Calculated properties

## HfPt3Se8 [#164], neutral Pt vacancy (VPt) (site 2 of 2), 36-atom cell
rev-vdW-DF2 results
mean density of states in a window of roughly ±0.4 eV centred on E_F: 0.352 states/eV per atom

## YHfCo4 [#216], neutral Co vacancy (VCo), 24-atom cell
MS-PBEl results
mean density of states in a window of roughly ±0.4 eV centred on E_F: 0.764 states/eV per atom
spin polarization near the Fermi level: -22.11 %
total spin moment per cell: 12.85 μ_B
largest atomic spin magnetic moment: 1.196 μ_B